[HISS] AlGaInBAs4 (No. 82): theoretical band gap = 1.88 eV
[r2SCAN] Cd3Ni2Co (No. 123) (remark: without LO-TO splitting): top zone-centre optical mode = 213 cm⁻¹
[LDA] Hf5S3Se5Te2 (No. 156), +4.5% biaxial strain in the (0001) plane (remark: doubtful: the gap is so narrow that the bands may be crossed or inverted): theoretical band gap = 0.02 eV
[r2SCAN] Ga3AgSc2 (No. 25), at 8 GPa (remark: without LO-TO splitting): top zone-centre optical mode = 279 cm⁻¹
[r2SCAN] CuCo3Ti4 (No. 47) (remark: doubtful): maximum first-shell Cu–neighbour separation r_max = 2.631 angstrom
[r²SCAN+D3(BJ)] InScRbCsO4 (No. 10) (remark: without LO-TO splitting): top zone-centre optical mode = 506 cm⁻¹
[PET-OMat-S (machine-learned potential)] BaScSe2 (R-3m): Voigt–Reuss–Hill shear modulus = 28.94 GPa, Hill Young's modulus E_H = 73.55 GPa, elastic constant C11 = 84.33 GPa, elastic constant C12 = 27.43 GPa, elastic constant C13 = 43.65 GPa, elastic constant C33 = 86.23 GPa
[vdW-DF2] CuCs4Br3 (No. 65): volume per atom = 51.3 Å3/atom